## NaAg2BiO4 [P4/nmm, tetragonal]
DFT-r2SCAN results
computed band-gap energy (incl. SOC): 0.00 eV

## ScNbCu [P4/nmm, tetragonal]
DFT-r2SCAN results
V_zz at the Sc nucleus: -0.64 ×10²¹ V/m²
Sc-site field-gradient asymmetry parameter: 0.00
Sc quadrupolar coupling magnitude: 3.40 MHz
Sc NQR frequency ν_NQR (highest line): 0.729 MHz
V_zz at the Nb nucleus: 6.26 ×10²¹ V/m²
Nb-site field-gradient asymmetry parameter: 0.00

## V2O3(SeO4)2 [C2/c, monoclinic]
DFT-HSE06 results
computed minimum vertical gap between the valence and conduction bands: 3.74 eV
computed band-gap energy (incl. SOC): 3.74 eV

## La8P3OSe4 [R-3m, rhombohedral]
r²SCAN+rVV10 results
imaginary part of the dielectric constant due to interband transitions at 0.5 eV: 40
imaginary part of the dielectric constant due to interband transitions at 0.75 eV: 14
imaginary part of the dielectric constant due to interband transitions at 1 eV: 8.4
imaginary part of the dielectric constant due to interband transitions at 1.25 eV: 3.6
imaginary part of the dielectric constant due to interband transitions at 1.5 eV: 2.2
imaginary part of the dielectric constant due to interband transitions at 2 eV: 1.3

## Bi2Ti4O11 [C2/m]
r²SCAN+SOC results
valence-band spin splitting: 0.00 meV
α (VB spin splitting): 0.00 eV Å
SOC-induced conduction-band spin splitting: 0.00 meV
conduction-band spin-splitting constant α: 0.00 eV Å

## Sc2PdAl [Fm-3m]
DFT-r2SCAN results
plasma frequency ω_p: 5.02 eV
root mean square (RMS) electron velocity on the Fermi surface: 5.54 ×10⁵ m/s
bulk resistivity × electron mean free path: 11.3 ×10⁻¹⁶ Ω m²

## Zr12AgIn3 [P4/mmm, tetragonal]
DFT-r2SCAN results
imaginary part of the dielectric constant due to interband transitions at 0.5 eV: 67
imaginary part of the dielectric constant due to interband transitions at 0.75 eV: 70
imaginary part of the dielectric constant due to interband transitions at 1 eV: 51
imaginary part of the dielectric constant due to interband transitions at 1.25 eV: 40
imaginary part of the dielectric constant due to interband transitions at 1.5 eV: 31
imaginary part of the dielectric constant due to interband transitions at 2 eV: 19

## Co2Pd2O7 [Fd-3m]
r²SCAN+U results
cobalt 3d occupation number per atom: 7.1
cobalt 3d band centre (filled states only, Fermi level at zero): -3.05 eV
palladium 4d occupation number per atom: 7.8
palladium 4d band centre (filled states only, Fermi level at zero): -4.06 eV
oxygen 2p occupation number per atom: 4.8
oxygen 2p band centre (filled states only, Fermi level at zero): -3.39 eV